Computed values

(010) orthorhombic In2CuCa surface (space group Cmcm, orthorhombic), 5.3 Å slab; r²SCAN (remark: doubtful: the average over energy may be far from the value at the Fermi level itself, and can even change the other way); density of states within about 0.2 eV of the Fermi energy 0.533 states/eV per atom
trigonal ZnHg3Cd2S6 (space group P3m1, trigonal), neutral point defect v_{Hg} (site 2 of 3), 48-site supercell, all Δμ = 0 relative to the elemental phases; r²SCAN (remark: doubtful); E_form 2.6 eV